First-principles data

1. thermal atomic layer deposition of Mo on Mo(321) from MoO$_2$Br$_2$ and Al(CH$_3$)$_3$, with MoO$_2$Br$_2$ dosed first, doses: 10 Pa for 2 s then 100 Pa for 10 s, with 5 s purges: a mean-field microkinetic model on r2SCAN+rVV10//rev-vdW-DF2 (worse than guessing on published processes) (remark: this model missed its lab check; every site acts as a step edge in the model; saturation is unsure, as dense layers rebuild the surface; no growth of Mo, with solid Al2O3 favoured; that may be false, as this functional puts deposition too far uphill) net growth per cycle (GPC) of Mo at 400 °C 0.00 atoms/nm²